Calculated properties

1. electron-induced loss of a singly charged oxygen cation from gas-phase RhOI2 leaving neutral RhI2 and 2 free electrons: CCSD(T)//ωB97X-D3(BJ) (remark: not checked against measurements; some of this molecule's thresholds have a large triples correction; a ground state's spin is unsure) thermochemical threshold at 0 K 17.41 eV
2. gas-phase ion-pair formation e⁻ + ZnH(NEtMe) → Zn(NEtMe)⁺ + H⁻ + e⁻: PBE0-D3(BJ)//ωB97X-D3(BJ) (remark: not checked against measurements) thermochemical threshold at 0 K 9.82 eV